We ran RPBE on a dangling bond on an N atom bonded to three Ga, near the Si<sub>3</sub>N<sub>4</sub>–GaN(1-100) interface (1.0 Å into the GaN from interface 2, total charge 0, reaction: N• + H2 → N-H + H) (remark: one path at one site in one model; a doubtful saddle; no saddle lies above both ends; more than one step, with one saddle converged; not checked against measurements) and found that its energy of the transition state relative to the neutral dangling bond alone and H2 in the gas is 1.40 eV.